{"formula": "amorphous SiO2 surface model (OH coverage = 4.1 nm⁻²)", "case": "band of the twist of CH2 bonded to C and N (the lower in wavenumber of 2 such; one mode per cell) at the reacting site after the step O-H* + SiMe3(NEt2) → O-SiMe2(NEt2)* + CH4, supercell cross-section 1.5 nm²", "xc": "DFT-PBEsol", "remark": "such values missed their lab check in r2SCAN+rVV10; one small patch, and a learned potential made the glass; the product may have lower forms", "harmonic vibrational frequency [1/cm]": 1271}
{"formula": "β-Si3N4(0001) with 6.0 NH2 and 6.0 NH per nm²", "case": "band of the symmetric N-H stretch of NH2 bonded to Hf (3 modes per cell) at the reacting site after the step N-HfCl(NH2)2* + NH3 → N-Hf(NH2)3* + HCl (earlier: HfCl4 binds at N-H and loses Cl as HCl, then NH3 replaces the grafted group's Cl with NH2, releasing HCl (twice)), 1.5 nm² cell", "xc": "rev-vdW-DF2", "remark": "such values missed their lab check in r2SCAN+rVV10; the product may have lower forms", "intensity-weighted centroid of the harmonic frequencies [1/cm]": 3372}
{"formula": "amorphous HfO2 surface model (OH coverage = 6.7 nm⁻²)", "case": "band of the Hf-O stretch of O bonded to Hf and Mo (mixed with the Mo-O stretch of OH bonded to Hf and Mo; Hf-O stretch of OH bonded to Hf and Mo; the higher in wavenumber of 2 such; one mode per cell) at the reacting site after the step O-H* + MoO2Cl2 → O-MoO2Cl* + HCl, supercell cross-section 1.2 nm²", "xc": "r²SCAN+rVV10", "remark": "such values missed their lab check in r2SCAN+rVV10; one small patch, and a learned potential made the glass; the product may have lower forms", "harmonic vibrational frequency [1/cm]": 559, "harmonic band position after H → D exchange [1/cm]": 533}
{"formula": "otherwise hydrogen-saturated 2×1 silicon (001) surface", "case": "band of the rock of SiH3 bonded to Si (2 modes per cell) at the reacting site after the step SiH3CH3(g) → SiH3* + CH3* (at the two atoms of one dimer (bare Si and bare Si)), supercell cross-section 2.4 nm²", "xc": "rev-vdW-DF2", "remark": "the product may have lower forms", "intensity-weighted centroid of the harmonic frequencies [1/cm]": 500}
{"formula": "4H-SiC", "case": "pair made of interstitial carbon and vanadium at the silicon position, 4H polytype, charge 0, Cs symmetry, local vibrational mode: the highest of 3, mainly a stretch of C-C", "xc": "PBEsol at r²SCAN's lattice", "harmonic frequency [1/cm]": 1478}
{"formula": "amorphous InGaZnO4 surface model (OH coverage = 6.9 nm⁻²)", "case": "band of the wag of SiH2 bonded to two O (mixed with the antisymmetric Si-O stretch of O bonded to Ga and Si; one mode per cell) at the reacting site after the step O-H* + O-SiH3* → (O)2SiH2* + H2 (earlier: SiH3(NiPr2) binds at O-H and loses NiPr2 as HNiPr2), supercell cross-section 1.2 nm²", "xc": "DFT-PBEsol", "remark": "such values missed their lab check in r2SCAN+rVV10; one small patch, and a learned potential made the glass; the product may have lower forms", "harmonic vibrational frequency [1/cm]": 890}
{"formula": "hexagonal GaN", "case": "nitrogen–aluminum defect pair (N_{i}–Al_{Ga}), charge +3, C3v symmetry, local vibrational mode: the 5th highest of 6, in a phonon gap", "xc": "DFT (r2SCAN)", "remark": "its lab check passed, but had no case like this", "harmonic frequency [1/cm]": 429, "harmonic vibrational frequency with the defect's ¹⁴N replaced by ¹⁵N [1/cm]": 428, "harmonic wavenumber after ¹⁴N → ¹⁵N isotope substitution at an N site 2.18 Å from the defect Al atom [1/cm]": 421}
{"formula": "bare Ru(0001)", "case": "band of the skeletal bend at Ru bonded to C and 9 Ru (mixed with the skeletal bend at CH bonded to two C, Pt and Ru; skeletal bend at C bonded to three C and Pt; one mode per cell) at the reacting site after the step Pt(MeCp)Me3 → C9H15Pt* + H* (Pt(MeCp)Me3 dissociates at a C-H bond of the ring's methyl), 1.0 nm² cell", "xc": "r²SCAN+rVV10", "remark": "such values missed their lab check in r2SCAN+rVV10; the product may have lower forms", "harmonic vibrational frequency [1/cm]": 624, "harmonic band position after H → D exchange [1/cm]": 594}